We ran rVV10 on trigonal TaHfS2Te2 (space group P3m1, #156) and found that its lowest zone-center optical phonon frequency (negative if imaginary) is 21.22 cm-1.
When tetragonal Zn4Co3Fe (space group P4/mmm, #123) is calculated with SevenNet-l3i5 (machine-learned potential), the lowest zone-center optical phonon frequency (negative if imaginary) is 65.47 cm-1.